Computed values

| crystal | symmetry | case | theory | result |
|---|---|---|---|---|
| Nb3Co2NiSi3 | P3m1 | - | r²SCAN | a 3.854 Å; c lattice constant 10.55 Å; crystallographic density Dx 6.602 g/cm3; average nearest-neighbor distance 2.399 Å |
| Rh2V5Ta | P-4m2 | biaxially strained by -1% in the (001) plane | BEEF-vdW | volume 14.1 Å3/atom |